- the gas-phase reaction Cu(hfac)2(PH3) → Cu(hfac)2 + PH3, hfac: hexafluoroacetylacetonato: PBE0-D3(BJ) (remark: this method missed its lab check) bond dissociation enthalpy at 298 K 28.0 kJ/mol, reaction entropy at 298 K and 1 bar 109 J/(mol K)
- gas-phase reaction GeCl2(OH)2 → GeCl(OH)2 + Cl: PBE0-D3(BJ) bond dissociation enthalpy at 298 K 382.4 kJ/mol, reaction entropy at 298 K and 1 bar 136 J/(mol K)
- gas-phase reaction Ti(NMe2)(OH)3 → Ti(OH)3 + NMe2: PBE0-D3(BJ) (remark: not checked against measurements) bond dissociation enthalpy at 298 K 282.9 kJ/mol, reaction entropy at 298 K and 1 bar 178 J/(mol K)
- gas-phase reaction NbBr → Nb + Br: r2SCAN-D4//PBE0-D3(BJ) (remark: not checked against measurements; spin-orbit coupling is treated only roughly) bond dissociation enthalpy at 298 K 373.2 kJ/mol
- gas-phase reaction MoO2Cl2(PH3) → MoO2Cl2 + PH3: PBE0-D3(BJ) (remark: this method missed its lab check) bond dissociation enthalpy at 298 K 26.0 kJ/mol, reaction entropy at 298 K and 1 bar 144 J/(mol K)
- gas-phase reaction IrF5 → IrF4 + F: ωB97M-V//PBE0-D3(BJ) (remark: not checked against measurements) bond dissociation enthalpy at 298 K 170.6 kJ/mol, Gibbs energy of reaction at 298 K and 1 bar 135 kJ/mol, Gibbs energy of reaction at 500 K and 1 bar 110 kJ/mol, Gibbs energy of reaction at 700 K and 1 bar 85 kJ/mol
- gas-phase reaction Cr(CO)5(thf) → Cr(CO)4(thf) + CO, thf: tetrahydrofuran: CCSD(T)//PBE0-D3(BJ) (remark: the program warned about an electronic state) bond dissociation enthalpy at 298 K 129.4 kJ/mol
- gas-phase reaction GaF3(SMe2) → GaF3 + Me2S: ωB97M-V//PBE0-D3(BJ) (remark: this method missed its lab check) bond dissociation enthalpy at 298 K 126.6 kJ/mol, Gibbs energy of reaction at 298 K and 1 bar 83 kJ/mol, Gibbs energy of reaction at 500 K and 1 bar 52 kJ/mol, Gibbs energy of reaction at 700 K and 1 bar 21 kJ/mol
- gas-phase reaction MoI3 → MoI2 + I: ωB97M(2)//PBE0-D3(BJ) bond dissociation enthalpy at 298 K 257.1 kJ/mol
- gas-phase reaction Ru(C2H4)(CO)4 → Ru(C2H4)(CO)3 + CO: ωB97M(2)//PBE0-D3(BJ) (remark: this method missed its lab check) bond dissociation enthalpy at 298 K 150.7 kJ/mol
- gas-phase reaction SiMe3(NHMe) → SiMe3 + NHMe: PBE0-D3(BJ) (remark: not checked against measurements) bond dissociation enthalpy at 298 K 401.4 kJ/mol, reaction entropy at 298 K and 1 bar 168 J/(mol K)
- gas-phase reaction InMe2(NHtBu) → InMe2 + NHtBu: r2SCAN-D4//PBE0-D3(BJ) (remark: not checked against measurements) bond dissociation enthalpy at 298 K 270.1 kJ/mol